* the aqueous cleavage of the Si-O bond of Si(OSiH3)2F-OSiH3 (a cluster model of SiO2) by HF2⁻ with NH4⁺, 3 further explicit waters, etchant at 1 mol/L, its parts already together, associative path: PBE0-D3(BJ)/SMD//B3LYP-D4 (remark: this method missed its lab check; the change with temperature is unreliable) base-10 logarithm of the per-bond Eyring rate in s⁻¹ at 80 °C and a pre-associated etchant concentration of 1 mol L⁻¹ 2.2
* breaking of the silicon–silicon bond in SiH₂(OH)-Si(GeH₃)₃ (a molecular model of SiGe) by the HF₂⁻ ion in water, extra explicit waters: 3, etchant: 1 M, mechanism: associative: LC-ωPBE-D3(BJ)/SMD//B3LYP-D4 (remark: this method missed its lab check; the change with temperature is unreliable) log10(k_Eyring/s⁻¹) per bond at 80 °C with 1 mol/L etchant 1.5
* aqueous cleavage of the Si-O bond of Si(OH)-O at a bridgehead of the cage Si(OSiH2O)3SiH (a cluster model of SiO2) by F⁻, extra explicit waters: 3, etchant: 1 M, mechanism: associative: LC-ωPBE-D3(BJ)/SMD//B3LYP-D4 (remark: this method missed its lab check; the change with temperature is unreliable) log10(k_Eyring/s⁻¹) per bond at 80 °C with 1 mol/L etchant 1.0
* aqueous cleavage of the Zn-O bond of Zn(OH)(H2O)2-OIn(OH)2(H2O) (a cluster model of an oxide of In, Ga, Zn or Sn, such as IGZO or ITO) by water, microsolvated by 3 additional waters, hydrolysis in pure water: r2SCAN-D4/SMD//B3LYP-D4 (remark: this method missed its lab check; the change with temperature is unreliable; the metal has fewer neighbors than in many solids, so may react far more easily than its film; the metal may hold too few waters; ωB97M-V's barriers on metals are below measured ones; forms with a further bridge, which can be much lower, were left out) log10 of the per-bond transition state theory rate in s⁻¹ at 80 °C in pure H2O 7.5, log10 of the per-bond transition state theory rate in s⁻¹ at 160 °C in pure H2O 7.4
* OH⁻-induced splitting of Si(NH₂)₃-NHCH₃ (SiCN model cluster) at its Si–N bond under aqueous conditions, extra explicit waters: 3, etchant: 1 M, mechanism: associative: DLPNO-CCSD(T)/CBS//B3LYP-D4 plus ωB97M-V/SMD solvation (remark: this method missed its lab check; the change with temperature is unreliable; ωB97M-V's Si-N barriers are far below those from measured etch rates) log10(k_Eyring/s⁻¹) per bond at 80 °C with 1 mol/L etchant -0.6
* aqueous cleavage of the Ge-O bond of Ge(OH)3-OSiH3 (a cluster model of SiGe's oxide) by H2O2 (keeping its O-O bond), extra explicit waters: 3, etchant: 1 M, mechanism: associative: DLPNO-CCSD(T)/CBS//B3LYP-D4 plus ωB97M-V/SMD solvation (remark: this method missed its lab check; the change with temperature is unreliable) log10(k_Eyring/s⁻¹) per bond at 80 °C with 1 mol/L etchant -1.9
* HF₂⁻-mediated cleavage of the Si-O bond of SiH₃-OH in water, extra explicit waters: 3, etchant: 1 M, mechanism: associative: PBE0-D3(BJ)/SMD//B3LYP-D4 (remark: this method missed its lab check; the change with temperature is unreliable) log10(k_Eyring/s⁻¹) per bond at 80 °C with 1 mol/L etchant 3.0
* Ge-Ge bond cleavage by HF in the germanium cluster model GeH(OH)₂-GeH₃ in water, extra explicit waters: 3, etchant: 1 M, mechanism: associative: ωB97M-V/C-PCM//B3LYP-D4 (remark: this method missed its lab check; the change with temperature is unreliable; ωB97M-V's barriers for Ge and SiGe are far above those from measured etch rates) log10(k_Eyring/s⁻¹) per bond at 80 °C with 1 mol/L etchant -10.6
* aqueous Ge-H scission on germanium (Ge(GeH₃)F₂-H cluster) with F⁻ as the etching species, extra explicit waters: 3, etchant: 1 M, mechanism: associative: r2SCAN-D4/SMD//B3LYP-D4 (remark: this method missed its lab check; the change with temperature is unreliable; ωB97M-V's barriers for Ge and SiGe are far above those from measured etch rates) log10(k_Eyring/s⁻¹) per bond at 80 °C with 1 mol/L etchant -4.9
* Si-O bond breaking by F⁻(aq) in SiO₂ modeled as a Si(OSiH₃)₂F-OSiH₃ cluster, extra explicit waters: 3, etchant: 1 M, mechanism: associative: PBE0-D3(BJ)/SMD//B3LYP-D4 (remark: this method missed its lab check; the change with temperature is unreliable) log10(k_Eyring/s⁻¹) per bond at 80 °C with 1 mol/L etchant -1.5
* aqueous cleavage of the Si-O bond of Si(OSi(OH)3)F2-OSi(OH)3 (a cluster model of SiO2) by F⁻, extra explicit waters: 3, etchant: 1 M, mechanism: associative: PBE0-D3(BJ)/SMD//B3LYP-D4 (remark: this method missed its lab check; the change with temperature is unreliable) log10(k_Eyring/s⁻¹) per bond at 80 °C with 1 mol/L etchant 4.5
* GeH₂(OH)–SnH₃ + H2O (aqueous Ge–Sn cleavage, GeSn cluster model), neat H₂O, direct path not via an adduct, 3 added explicit H₂O: r2SCAN-D4/SMD//B3LYP-D4 (remark: this method missed its lab check; the change with temperature is unreliable) log10 of the per-bond transition state theory rate in s⁻¹ at 80 °C in pure H2O -4.4, log10 of the per-bond transition state theory rate in s⁻¹ at 160 °C in pure H2O -2.6
* aqueous Si-Ge scission with HCl as the etching species (SiH₂(GeH₃)-GeH₃ cluster for SiGe), with 3 extra waters treated explicitly, 1 mol L⁻¹ preassembled etchant, direct pathway involving no adduct: LC-ωPBE-D3(BJ)/SMD//B3LYP-D4 (remark: this method missed its lab check; the change with temperature is unreliable; rough, as its top isn't a saddle; ωB97M-V's barriers for Ge and SiGe are far above those from measured etch rates) base-10 logarithm of the per-bond Eyring rate in s⁻¹ at 80 °C and a pre-associated etchant concentration of 1 mol L⁻¹ -6.4
* aqueous reaction between the F⁻ anion and Si(CH₂SiH₃)₂F-CH₂SiH₃ (a cluster analogue of SiC or SiCO) that breaks the Si–C linkage, extra explicit waters: 3, etchant: 1 M, mechanism: associative: r2SCAN-D4/SMD//B3LYP-D4 (remark: this method missed its lab check; the change with temperature is unreliable) log10(k_Eyring/s⁻¹) per bond at 80 °C with 1 mol/L etchant -11.0
* Ge-Si bond rupture by the OH⁻ anion in aqueous media for the native-oxide-capped SiGe cluster model Ge(OSiH₃)₃-SiH₃, extra explicit waters: 3, etchant: 1 M, mechanism: associative: PBE0-D3(BJ)/SMD//B3LYP-D4 (remark: this method missed its lab check; the change with temperature is unreliable; ωB97M-V's barriers for Ge and SiGe are far above those from measured etch rates) log10(k_Eyring/s⁻¹) per bond at 80 °C with 1 mol/L etchant -2.7
* the aqueous cleavage of the Si-H bond of SiH(SiH3)2-H (a cluster model of silicon) by HF2⁻, 4 further explicit waters, etchant at 1 mol/L, associative path: LC-ωPBE-D3(BJ)/SMD//B3LYP-D4 (remark: this method missed its lab check; the change with temperature is unreliable) log10(k_Eyring/s⁻¹) per bond at 80 °C with 1 mol/L etchant -0.8